Crystal, Method, Remark, Result
GeS (100) covered by Sn (100), r2SCAN+rVV10 with HSE06 band edges, this method failed a lab check: a barrier's change between two metals on one substrate, electron injection barrier 0.68 eV; hole injection barrier 1.01 eV
I4/mmm Mn3Ga(001) on P-3m1 Er2O2Se(01-11), r2SCAN+rVV10 with HSE06 band edges, this method failed a lab check: a barrier's change between two metals on one substrate; 4f levels left out, electron injection barrier 1.11 eV; hole injection barrier 1.86 eV
Ag (111)/CaF₂ (110), r2SCAN+rVV10 with HSE06 band edges, -, electron injection barrier 4.55 eV
Ti3SiC2 on α-Ga2O3(0001), r2SCAN with HSE06 band edges, this method failed its lab check, electron injection barrier -0.42 eV; hole injection barrier 5.05 eV
Pt (111)/KBr (110), r2SCAN+rVV10 with HSE06 band edges, -, electron injection barrier 2.95 eV
interface between Ca₅Ge₃ and SiGe (110), r2SCAN with HSE06 band edges, -, electron injection barrier 0.84 eV; hole injection barrier 0.20 eV
Sc₀.₈Y₀.₂O₁.₅ deposited on Si, r2SCAN with hybrid band edges, a learned potential made the glass; this method failed its lab check, electron tunneling barrier 1.715 eV; hole tunneling barrier 3.122 eV